Computed values

gaseous bis(hexafluoroacetylacetonato)palladium (Pd(hfac)2), Pd atom (bonded to 4 O), isolated gas-phase molecule by RPBE ΔSCF on r2SCAN+rVV10 geometries (remark: its lab check passed, but lacked some of these elements; functionals disagree widely; less sure for a transition metal in a compound) → core-level Pd 3d5/2 binding-energy shift (relative to Pd bonded to 8 C in gaseous PdCp(allyl)) 1.51 eV